First-principles data

Within r²SCAN, Si on C's site next to Ti on Si's site in 4H-SiC (P63mc) (4H polytype, charge 0, C3v symmetry) is found to have a ⟨d(Si–Si)⟩ over 3 Si neighbors of the defect Si of 2.174 Å and a total spin moment m_spin of 0 Bohr magnetons.